DFT results

* gas-phase dissociative ionization e⁻ + MoCpF → MoCp + F⁺ + 2 e⁻: CCSD(T)//ωB97X-D3(BJ) (remark: not checked against measurements; some of this molecule's thresholds have a large triples correction) thermochemical threshold at 0 K 23.91 eV
* gas-phase dissociative ionization e⁻ + HfCp2(OMe)2 → HfCp2(OMe)⁺ + OCH3 + 2 e⁻: r2SCAN-D4//ωB97X-D3(BJ) (remark: not checked against measurements) thermochemical threshold at 0 K 9.63 eV
* gas-phase dissociative electron attachment e⁻ + SiMe3(NCO) → SiMe3⁻ + NCO: r2SCAN-D4//ωB97X-D3(BJ) (remark: not checked against measurements) thermochemical threshold at 0 K 4.46 eV
* gas-phase dissociative ionization e⁻ + mmp → Me2CO + CH2OMe⁺ + 2 e⁻, parent molecule: 1-methoxy-2-methyl-2-propoxyl radical: PBE0-D3(BJ)//ωB97X-D3(BJ) (remark: not checked against measurements) thermochemical threshold at 0 K 7.15 eV
* gas-phase dissociative electron attachment e⁻ + Mo(MeCp)(CO) → Mo(CO)⁻ + MeCp: B2GP-PLYP-D3(BJ)//ωB97X-D3(BJ) (remark: not checked against measurements; a ground state's spin is unsure; spin-contaminated) thermochemical threshold at 0 K 3.78 eV
* the gas-phase dissociative electron attachment e⁻ + IrI → Ir⁻ + I: r2SCAN-D4//ωB97X-D3(BJ) (remark: not checked against measurements) thermochemical threshold at 0 K 1.17 eV
* the gas-phase ion-pair formation e⁻ + CFCl2I → CFClI⁺ + Cl⁻ + e⁻: PBE0-D3(BJ)//ωB97X-D3(BJ) (remark: not checked against measurements) thermochemical threshold at 0 K 7.47 eV
* DEA reaction of an isolated W(PH$_{3}$) molecule yielding W⁻ and neutral PH$_{3}$: B2GP-PLYP-D3(BJ)//ωB97X-D3(BJ) (remark: not checked against measurements; includes a large, rough spin-orbit shift; a ground state's spin is unsure; the neutral has a lower form) thermochemical threshold at 0 K 0.05 eV
* gas-phase dissociative ionization e⁻ + Rh(Me-amd)(C2H4)2 → Rh(C2H4)2⁺ + Me-amd + 2 e⁻, Me-amd: N,N'-dimethylacetamidinato: B2GP-PLYP-D3(BJ)//ωB97X-D3(BJ) (remark: not checked against measurements; a ground state's spin is unsure) thermochemical threshold at 0 K 10.45 eV
* dissociative ionization of gaseous HfCl(NH$_{2}$)$_{2}$ to HfCl(NH$_{2}$)⁺ + NH$_{2}$ + 2e⁻ by electron impact: CCSD(T)//ωB97X-D3(BJ) (remark: not checked against measurements) thermochemical threshold at 0 K 11.38 eV
* gas-phase reaction e + CBr → Br⁺ + C + 2e: r2SCAN-D4//ωB97X-D3(BJ) (remark: not checked against measurements) thermochemical threshold at 0 K 15.40 eV
* the gas-phase dissociative electron attachment e⁻ + BBr3(PMe3) → BBr2(PMe3) + Br⁻: ωB97M-V//ωB97X-D3(BJ) (remark: not checked against measurements) thermochemical threshold at 0 K 0.68 eV
* gas-phase ion-pair formation e⁻ + GaMe2(StBu) → GaMe(StBu)⁺ + CH3⁻ + e⁻: PBE0-D3(BJ)//ωB97X-D3(BJ) (remark: not checked against measurements) thermochemical threshold at 0 K 9.17 eV
* dissociative ionization of gaseous Fe(CO)$_{4}$(PH$_{3}$) to Fe(CO)$_{3}$(PH$_{3}$)⁺ + CO + 2e⁻ by electron impact: r2SCAN-D4//ωB97X-D3(BJ) (remark: not checked against measurements; the double hybrid and the other functionals disagree; a ground state's spin is unsure) thermochemical threshold at 0 K 8.97 eV
* the gas-phase dissociative ionization e⁻ + Ir(PF3) → Ir + PF3⁺ + 2 e⁻: ωB97M-V//ωB97X-D3(BJ) (remark: not checked against measurements; includes a large, rough spin-orbit shift) thermochemical threshold at 0 K 13.81 eV
* gas-phase DEA reaction GeCl$_{4}$ + e⁻ → GeCl$_{3}$ + Cl⁻: PBE0-D3(BJ)//ωB97X-D3(BJ) (remark: not checked against measurements) thermochemical threshold at 0 K 0.19 eV